| Compound | System | Method | Remark | Stable charge with the Fermi level at the VBM of β-Ga2O3 [e] | Stable charge with the Fermi level at the CBM of β-Ga2O3 [e] |
|---|---|---|---|---|---|
| missing O atom near the interface of noncrystalline SiO₂ with the β-Ga₂O₃(2̄01) surface | distance to interface 1 = 5.7 Å, in a-SiO₂, Si coordination number 2 | TASK | one site in one model; shallow levels aren't counted | 2 | 0.00 |